{"formula": "clean silicon(001)-2×1 with its top two layers of germanium", "case": "neutral C atom on Si's site, slab model with a 2.36 nm² lateral cell", "xc": "rev-vdW-DF2//r²SCAN+rVV10", "remark": "r2SCAN+rVV10 missed its lab check", "energy of the atom in the third layer between the dimer rows relative to the ninth layer [eV]": 0.30, "E(layer 3, under a dimer row) − E(layer 9) [eV]": -0.39, "segregation energy from layer 9 to layer 4 (between dimer rows), negative if favorable [eV]": 0.02, "segregation energy from the ninth to the fourth atomic layer (under a dimer row), negative if favourable [eV]": -0.49, "segregation energy from the ninth to the sixth atomic layer, negative if favourable [eV]": -0.06}
{"formula": "clean Si(001)-2×1, with its top two layers of Ge", "case": "neutral Ga atom on Si's site, 2.36 nm² cell", "xc": "rev-vdW-DF2//r²SCAN+rVV10", "remark": "r2SCAN+rVV10 missed its lab check", "energy of the atom in the third layer between the dimer rows relative to the ninth layer [eV]": -0.56, "segregation energy from layer 9 to layer 4 (between dimer rows), negative if favorable [eV]": -0.35, "segregation energy from the ninth to the fourth atomic layer (under a dimer row), negative if favourable [eV]": -0.20, "segregation energy from the ninth to the sixth atomic layer, negative if favourable [eV]": -0.12}
{"formula": "H/Si(001)-(2×1)", "case": "neutral S atom on Si's site, slab model with a 2.36 nm² lateral cell", "xc": "RPBE//r²SCAN+rVV10", "remark": "r2SCAN+rVV10 missed its lab check", "energy of the atom in the third layer between the dimer rows relative to the ninth layer [eV]": 0.12, "segregation energy from layer 9 to layer 4 (between dimer rows), negative if favorable [eV]": 0.03, "segregation energy from the ninth to the fourth atomic layer (under a dimer row), negative if favourable [eV]": 0.05, "segregation energy from the ninth to the sixth atomic layer, negative if favourable [eV]": -0.01, "segregation energy from the ninth atomic layer to the top atomic layer, with that site's H gone to the gas as ½ H2 (negative if favourable) [eV]": -1.21}
{"formula": "clean silicon(001)-2×1 with its top two layers of germanium", "case": "neutral Sn atom on Si's site, slab model with a 2.36 nm² lateral cell", "xc": "RPBE//r²SCAN+rVV10", "remark": "r2SCAN+rVV10 missed its lab check", "energy of the atom in the third layer between the dimer rows relative to the ninth layer [eV]": -0.33, "segregation energy from layer 9 to layer 4 (between dimer rows), negative if favorable [eV]": -0.17, "segregation energy from the ninth to the fourth atomic layer (under a dimer row), negative if favourable [eV]": -0.03, "segregation energy from the ninth to the sixth atomic layer, negative if favourable [eV]": -0.04}